Computed values

| Formula | System | Theory | Remark | d(O–Zn) [angstrom] | O–Ti bond length to the adsorbate [angstrom] |
|---|---|---|---|---|---|
| hydroxylated w-ZnO(10-10), 3.0 OH_t + 3.0 OH_b + 3.0 H<sub>2</sub>O per nm² | surface O atom (bonded to Zn, and to Ti of the adsorbate; 0.1 Å above the adsorbate-free surface's top heavy atom) beside the adsorbed product of the step O-H* + Ti(OiPr)4 → O-Ti(OiPr)3* + iPrOH, coverage 0.75 per nm² | r²SCAN+rVV10 | the product may have lower forms | 1.87 | 1.71 |